pseudomorphic Pt on Nb(110) | RPBE (remark: the same calculation in r2SCAN+rVV10 missed its lab check on wetting) | differential formation energy per atom of monolayer 1, unstrained bulk metal reference (wetting if negative): -1.15 eV | energy cost per atom of growing monolayer 2 from strain-free bulk metal: 0.36 eV | energy cost per atom of growing monolayer 3 from strain-free bulk metal: 0.18 eV | formation energy of the first monolayer per unit area, from the bulk metal and the bare substrate: -2.35 J m⁻² | per-atom atomization energy of the first adsorbed monolayer, to free atoms and the bare substrate: 5.98 eV | energy per atom for the first ML to go subsurface, under the outermost substrate layer: 0.55 eV
bare Ru(0001) substrate, ordered monolayer of the thiol C7H8S (R-SH → RS* + ½ H2, R = benzyl) | optB88-vdW on rev-vdW-DF2 geometries (remark: this kind of calculation missed its lab check) | surface coverage that minimizes the energy per molecule (out of 3.17, 3.97 and 4.54): 3.17 molecules/nm²